an O vacancy with added NH near the interface of amorphous La2O3 on amorphous SiO2, 0.5 Å into the amorphous La2O3 from interface 1
functional: HSE06
remark: one site in one model; this method missed its lab check
isotropic hyperfine coupling constant A_iso of the 17O nucleus with the most spin density, charge state +1: -79.4 MHz

La_Hf near the a-HfO2/a-InGaZn4O7 interface, 0.8 Å from interface 1 in a-HfO2, coordinated by 5 O
functional: HSE06
remark: one site in one model; this method missed its lab check
isotropic hyperfine coupling constant A_iso of the 17O nucleus with the most spin density, charge state 0: -86.1 MHz

Mg on Hf's site near the interface of monoclinic HfO2(001) on amorphous SiO2, m-HfO2, 1.2 Å from interface 2, 7×O coordination
functional: HSE06
remark: one site in one model; this method missed its lab check
isotropic hyperfine coupling constant A_iso of the 17O nucleus with the most spin density, charge state +1: -41.2 MHz